Formula; Theory; Remark; Thermochemical threshold energy at 0 K [eV]
dissociative electron attachment to gas-phase CrBr producing Cr⁻ and Br; PBE0-D3(BJ)//ωB97X-D3(BJ); "not checked against measurements; includes a large, rough spin-orbit shift"; 2.89
electron-impact cracking of AlH(CF3) gas to AlH⁺ + CF3 + 2e⁻; r2SCAN-D4//ωB97X-D3(BJ); not checked against measurements; 10.01